Sr2Au (Pnnm); DFT-r2SCAN; interband imaginary permittivity ε″ at 3 eV 1.6; interband imaginary permittivity ε″ at 5 eV 2.5
V2W7 (P-3m1, trigonal); DFT-r2SCAN; interband imaginary permittivity ε″ at 3 eV 20; interband imaginary permittivity ε″ at 5 eV 25
La2PdPt4Si3 (P-4m2, tetragonal); DFT-r2SCAN; interband imaginary permittivity ε″ at 3 eV 10; interband imaginary permittivity ε″ at 5 eV 8.6
Y3SeO7 (C222_1, orthorhombic); DFT-r2SCAN; interband imaginary permittivity ε″ at 3 eV 0.97; interband imaginary permittivity ε″ at 5 eV 1.5
LaW4O12 (Im-3m, cubic); r2SCAN+U; interband imaginary permittivity ε″ at 0.5 eV 16; interband imaginary permittivity ε″ at 0.75 eV 3.4; interband imaginary permittivity ε″ at 1 eV 1.4; interband imaginary permittivity ε″ at 1.25 eV 0.64; interband imaginary permittivity ε″ at 1.5 eV 0.33; interband imaginary permittivity ε″ at 2 eV 0.13
Y5BiTe4 (Immm, orthorhombic); r2SCAN+rVV10; interband imaginary permittivity ε″ at 0.5 eV 13; interband imaginary permittivity ε″ at 0.75 eV 3.9; interband imaginary permittivity ε″ at 1 eV 2.4; interband imaginary permittivity ε″ at 1.25 eV 1.9; interband imaginary permittivity ε″ at 1.5 eV 1.9; interband imaginary permittivity ε″ at 2 eV 3.1
CrP (P-6m2, hexagonal); DFT-r2SCAN; interband imaginary permittivity ε″ at 3 eV 14; interband imaginary permittivity ε″ at 5 eV 17
MnPtSi (P-6m2); DFT-r2SCAN; interband imaginary permittivity ε″ at 3 eV 13; interband imaginary permittivity ε″ at 5 eV 9.1
Sr2IrPt3Sb4 (P-4m2, tetragonal); DFT-r2SCAN; interband imaginary permittivity ε″ at 0.5 eV 39; interband imaginary permittivity ε″ at 0.75 eV 32; interband imaginary permittivity ε″ at 1 eV 27; interband imaginary permittivity ε″ at 1.25 eV 23; interband imaginary permittivity ε″ at 1.5 eV 20; interband imaginary permittivity ε″ at 2 eV 11
Sr2Cu3AgGe4 (P-4m2, tetragonal); DFT-r2SCAN; interband imaginary permittivity ε″ at 3 eV 6.8; interband imaginary permittivity ε″ at 5 eV 7.0
MnHfN2 (I4_1/amd, tetragonal); DFT-r2SCAN; interband imaginary permittivity ε″ at 0.5 eV 4.6; interband imaginary permittivity ε″ at 0.75 eV 5.8; interband imaginary permittivity ε″ at 1 eV 1.6; interband imaginary permittivity ε″ at 1.25 eV 2.1; interband imaginary permittivity ε″ at 1.5 eV 2.5; interband imaginary permittivity ε″ at 2 eV 3.0
Ca3Mg3InGa2 (P-62m, hexagonal); DFT-r2SCAN; interband imaginary permittivity ε″ at 3 eV 9.1; interband imaginary permittivity ε″ at 5 eV 2.9
PaRu2Au (P4/mmm, tetragonal); DFT-r2SCAN; interband imaginary permittivity ε″ at 0.5 eV 23; interband imaginary permittivity ε″ at 0.75 eV 36; interband imaginary permittivity ε″ at 1 eV 31; interband imaginary permittivity ε″ at 1.25 eV 26; interband imaginary permittivity ε″ at 1.5 eV 23; interband imaginary permittivity ε″ at 2 eV 20
Zr7Ag (Fm-3m, cubic); DFT-r2SCAN; interband imaginary permittivity ε″ at 3 eV 14; interband imaginary permittivity ε″ at 5 eV 6.0
LaNiCuZn2 (Imm2); DFT-r2SCAN; interband imaginary permittivity ε″ at 3 eV 9.1; interband imaginary permittivity ε″ at 5 eV 4.4
Ba3Ag2Al4 (C2/m); DFT-r2SCAN; interband imaginary permittivity ε″ at 0.5 eV 35; interband imaginary permittivity ε″ at 0.75 eV 32; interband imaginary permittivity ε″ at 1 eV 28; interband imaginary permittivity ε″ at 1.25 eV 19; interband imaginary permittivity ε″ at 1.5 eV 16; interband imaginary permittivity ε″ at 2 eV 15